DFT results

Compound  Space group  Case  Theory  Remark  Result
K2Sb2ZrS6  P-3  neutral S-on-Sb antisite, 33-atom cell  HSE06@PBE  doubtful  calculated widest gap near the Fermi level 1.002 eV
half-Heusler LiMgAs  -  -  WC  -  calculated widest gap near the Fermi level 1.252 eV; calculated gap between filled and empty levels 1.252 eV
Ca3PbF8  Pm-3m  O substituting for F, 1 in 16  PBE  -  calculated widest gap near the Fermi level 4.104 eV; calculated gap between filled and empty levels 0.628 eV
Al1 Ga1 In2 O6  R3, No. 146  -  PBEsol  -  calculated widest gap near the Fermi level 1.862 eV; calculated gap between filled and empty levels 1.862 eV